- AlInSi2O7 (C2): LDA modulus of rigidity (Hill average) 72.93 GPa, Young's modulus (Voigt–Reuss–Hill average) 193.5 GPa, highest phonon frequency at q = 0 for the cell used in the calculation 1098 cm^-1, Voigt-Reuss-Hill Poisson ratio ν_VRH 0.327, polycrystalline longitudinal sound velocity 7.974 km s⁻¹, transverse sound velocity v_t of the polycrystalline aggregate 4.047 km s⁻¹
- In6PSb5 (P3m1): PET-MAD-S 1.6 (machine-learned potential) modulus of rigidity (Hill average) 20.59 GPa, Young's modulus (Voigt–Reuss–Hill average) 53.69 GPa, C11 75.03 GPa, C12 33.06 GPa, C13 25.92 GPa, C33 90.66 GPa